Computed values

Tm2CuAl (space group P4/mmm, #123)
functional: DFT-r2SCAN
bulk modulus B: 76 GPa